First-principles data

compound, space group, case, functional, remark, volume [Å³/atom]
orthorhombic MnTi2O5, Cmcm, -, PBE+U, -, 12.2
hexagonal MoWTe4, P-6m2, -, rev-vdW-DF2, -, 25.4
Cr2WHfN4, P3m1, -, r2SCAN meta-GGA, doubtful, 9.5
orthorhombic Ir3Co5, Fmm2, -, GGA-PBEsol, -, 11.9
monoclinic Y2Sc3N5, C2/m, biaxially strained by -1.5% in the (001) plane, PET-MAD-S 1.6 (machine-learned potential), -, 12.4
rhombohedral OsAgS3, R3c, -, WC, -, 17.5
orthorhombic La2YTaO7, Cmmm, -, SCAN, -, 14.6
tetragonal Ca3Cu2O4Cl2, I4/mmm, uniaxial [001] strain of +1.2%, PET-OMat-S (machine-learned potential), -, 15.0